DFT results

HSE06 run on TiAgIn in C2/m, no. 12 finished: D(E) averaged from about 0.2 eV below to about 0.2 eV above E_F = 0.353 states/eV per atom, spin polarization near the Fermi level = 22.30 %, largest local magnetic moment (spin contribution) = 1.064 μ_B